DFT results

Calculations on 2H-SiC (started as wurtzite) with DFT (LDA) yield a formation energy of -0.26 eV per atom. In experiments on SiC (phase not stated), the formation enthalpy is -65.3 kJ/mol (298 K, marked uncertain).